silicon, interstitial C, charge state 0, defect concentration 1×10²⁰ cm⁻³, T = 300 K, within the RTA / PBEsol (partly with r²SCAN force constants) + T-matrix and Boltzmann transport (remark: the same calculation in r2SCAN missed its lab check; rough, as its electronic state depends on the k-points; rough, as it relaxed to another structure than r2SCAN's; that move may be an artifact of one k-point; rough, as its distortion may be an artifact of one k-point) / phonon frequency (below which 50% of the heat is carried): 1.4 THz / phonon mean free path (below which 50% of the heat is carried): 410 nm
single-atom Pd on a suspended graphene monolayer with a 21.8° misorientation tilt grain boundary built from pentagons and heptagons, activated state for permeation through the membrane / r²SCAN+rVV10 (remark: the spin state depends on the k-mesh) / Hirshfeld moment of Pd: 0.24 μB / net spin moment: 1.96 μB
gaseous SnH2(NH3)⁺, doublet, cation of: amminedihydridotin / ωB97X-D3(BJ) / zero-point energy: 1.408 eV / lowest harmonic wavenumber: 84 cm-1 / highest harmonic wavenumber: 3564 cm-1
InAl<sub>7</sub>N<sub>8</sub> (Cm), interstitial Ru, alloy with an ordered atomic arrangement / G0W0 from r²SCAN + r²SCAN relaxation energies (remark: a lower state may be missing; less sure for a partly filled d or f shell; an unsure finite-size correction; the host's gap may be too narrow; not converged with the cell's size; not checked against measurements) / transition level above valence band (+3/+2): 0.76 eV / transition level above valence band (+2/+1): 3.40 eV
clean TiN(100) surface, surface Ti atom (bonded to H and 5 N; 0.1 Å below the adsorbate-free surface's top heavy atom; one of 2 alike) beside intact adsorbed trisilylamine, coverage = 0.86/nm2 / r²SCAN+rVV10 (remark: at best metastable, as a reacted form is lower) / bond length Ti-H: 1.98 Å / shortest bond length Ti-N: 2.03 Å / longest bond length Ti-N: 2.21 Å
Na/Ga co-substituted ZnO in the layered hexagonal phase, kept flat, with cation-site fractions of 25% and 25%, respectively, unstressed, disorder represented by a single Zn<sub>24</sub>Na<sub>12</sub>Ga<sub>12</sub>O<sub>48</sub> quasirandom cell / HSE06 on r²SCAN+rVV10 geometries (remark: not checked against measurements) / highest filled level relative to the wurtzite phase's (aligned at the anions): -0.32 eV / lowest empty level relative to the wurtzite phase's (aligned at the anions): 0.15 eV
cleavage of the Ge–O bond by H<sub>2</sub>O<sub>2</sub> (O–O bond retained) in water for the Ge(OH)<sub>3</sub>-OGeH<sub>3</sub> cluster model of GeO<sub>2</sub>, microsolvated by 3 extra waters, 1 mol/L etchant, associative route / ωB97M-V/C-PCM//B3LYP-D4 (remark: this method missed its lab check) / Gibbs energy of the product complex relative to the separated reactants (25 °C): 36.9 kJ/mol
a shorted capacitor of wurtzite Al0.67Sc0.33N (0001) between Ti-ended TiN(111) electrodes, 8 cation planes thick, ordered alloy with zigzag chains of the rarer cation, rock-salt TiN strained to fit the film, single domain, with 1/3 N added for each outermost cation at its top interface, polarized toward the top interface / LDA on r²SCAN+rVV10 geometries (remark: not checked against measurements; the electrode is strained by up to 5.6%; includes any change in the interface's reconstruction) / energy change from the stoichiometric interface (relative to N2 at 0 K, uncorrected): -2.44 eV per N added